## RuAl (CsCl-type) Σ7(321)[-111] STGB with S substituted for Al, 1.0 solute atoms per nm²
r2SCAN meta-GGA results
remark: not checked against measurements
E_seg (best site, relative to the matching site in bulk RuAl, negative if bound): -0.90 eV